DFT results

* amorphous InGaZnO$_{4}$, O atom (bonded to 2 In and 1 Zn; 3.20 Å from the defect) at interstitial H (charge +1; as a hydroxyl; nearest metals In at 2.5 Å, In at 2.7 Å, In at 2.7 Å, Ga at 2.7 Å and Ga at 2.8 Å): r²SCAN (remark: not checked against measurements; a learned potential made the glass; without the cell's charged background, about 0.2 eV higher per unit of positive charge; with the core hole its sign may differ) initial-state O 1s binding-energy shift (relative to its element's mean in the defect-free film) -0.11 eV, initial-state O 1s binding-energy shift (relative to the same atom without the defect) 0.13 eV
* amorphous indium gallium zinc oxide with an atomic ratio of In:Ga:Zn = 4:2:3, O atom (bonded to 1 In and 3 Zn; 3.00 Å from the defect) at an O vacancy holding two H (charge +2; as one H on metal and a hydroxyl; the missing O was bonded to 1 In, 1 Ga and 2 Zn; nearest metals Ga at 1.8 Å, Zn at 2.1 Å, In at 2.5 Å, Zn at 2.9 Å and Zn at 3.5 Å): r²SCAN (remark: not checked against measurements; a learned potential made the glass; without the cell's charged background, about 0.2 eV higher per unit of positive charge; with the core hole its sign may differ) initial-state O 1s binding-energy shift (relative to its element's mean in the defect-free film) -0.08 eV, initial-state O 1s binding-energy shift (relative to the same atom without the defect) 0.33 eV
* amorphous indium gallium zinc oxide with an atomic ratio of In:Ga:Zn = 1:1:4, O atom (bonded to 1 Ga and 2 Zn; 3.13 Å from the defect) at interstitial H (charge -1; as H on metal; nearest metals Zn at 1.7 Å, Zn at 1.8 Å, Zn at 2.4 Å, Zn at 2.6 Å and Zn at 2.6 Å): r²SCAN (remark: not checked against measurements; a learned potential made the glass; usually not the lowest form at this charge; without the cell's charged background, about 0.2 eV higher per unit of positive charge; with the core hole its sign may differ) initial-state O 1s binding-energy shift (relative to its element's mean in the defect-free film) 0.06 eV, initial-state O 1s binding-energy shift (relative to the same atom without the defect) -0.18 eV
* amorphous ternary oxide containing indium and gallium in a mole ratio of 3 to 1, O atom (bonded to 3 In; 3.92 Å from the defect) at an O vacancy (charge 0; the missing O was bonded to 4 In; nearest metals In at 1.9 Å, In at 2.1 Å, In at 2.3 Å, In at 3.0 Å and Ga at 3.2 Å): r²SCAN (remark: not checked against measurements; a learned potential made the glass; it may ionize in a larger cell; with the core hole its sign may differ) initial-state O 1s binding-energy shift (relative to its element's mean in the defect-free film) -0.20 eV, initial-state O 1s binding-energy shift (relative to the same atom without the defect) -0.09 eV
* amorphous In-Zn oxide (In:Zn = 5:1), O atom (bonded to 3 In; 2.75 Å from the defect) at interstitial H (charge +1; as a hydroxyl; nearest metals In at 2.4 Å, In at 2.5 Å, In at 2.6 Å, In at 2.8 Å and In at 3.3 Å): r²SCAN (remark: not checked against measurements; a learned potential made the glass; without the cell's charged background, about 0.2 eV higher per unit of positive charge; with the core hole its sign may differ) initial-state O 1s binding-energy shift (relative to its element's mean in the defect-free film) -0.03 eV, initial-state O 1s binding-energy shift (relative to the same atom without the defect) 0.03 eV
* amorphous In-Ga-Zn oxide (In:Ga:Zn = 5:1:3), O atom (bonded to 4 In; to 3 In without the defect; 3.86 Å from the defect) at an O vacancy holding two H (charge +2; as one H on metal and a hydroxyl; the missing O was bonded to 2 In and 1 Zn; nearest metals In at 2.0 Å, In at 2.1 Å, Zn at 2.3 Å, In at 3.2 Å and Zn at 3.3 Å): r²SCAN (remark: not checked against measurements; a learned potential made the glass; without the cell's charged background, about 0.2 eV higher per unit of positive charge; with the core hole its sign may differ) initial-state O 1s binding-energy shift (relative to its element's mean in the defect-free film) 0.12 eV, initial-state O 1s binding-energy shift (relative to the same atom without the defect) 0.11 eV
* amorphous indium gallium zinc oxide with an atomic ratio of In:Ga:Zn = 1:2:1, O atom (bonded to 1 In and 2 Ga; 3.85 Å from the defect) at interstitial H (charge +1; as a hydroxyl; nearest metals Ga at 2.5 Å, In at 2.7 Å, Zn at 2.7 Å, In at 2.9 Å and Ga at 2.9 Å): r²SCAN (remark: not checked against measurements; a learned potential made the glass; without the cell's charged background, about 0.2 eV higher per unit of positive charge; with the core hole its sign may differ) initial-state O 1s binding-energy shift (relative to its element's mean in the defect-free film) 0.21 eV, initial-state O 1s binding-energy shift (relative to the same atom without the defect) 0.01 eV
* amorphous indium gallium zinc oxide with an atomic ratio of In:Ga:Zn = 1:3:2, O atom (bonded to 1 In, 1 Ga and 1 Zn; 2.84 Å from the defect) at an O vacancy holding one H (charge +1; as H on metal; the missing O was bonded to 2 Ga and 1 Zn; nearest metals Ga at 1.9 Å, Zn at 1.9 Å, Ga at 2.4 Å, Ga at 3.7 Å and Zn at 3.9 Å): r²SCAN (remark: not checked against measurements; a learned potential made the glass; without the cell's charged background, about 0.2 eV higher per unit of positive charge; with the core hole its sign may differ) initial-state O 1s binding-energy shift (relative to its element's mean in the defect-free film) -0.13 eV, initial-state O 1s binding-energy shift (relative to the same atom without the defect) 0.10 eV